Computed values

Compound; Case; Method; Remark; d(Rh–C) at the transition state for the bond being cleaved [Å]; Imaginary frequency of the transition state (magnitude, rigid slab) [1/cm]; Transition-state net Bader charge of the adsorbate [e]; ZPE(TS) − ZPE(reactant state) [eV]
the reaction RhCp(CO)2* → Rh(CO)2* + (Cp)* on Rh(111) precovered with 7.6 CO per nm²; 1.57 nm² cell; rev-vdW-DF2; DFT didn't follow the whole path; 2.75; 171; 0.02; -0.06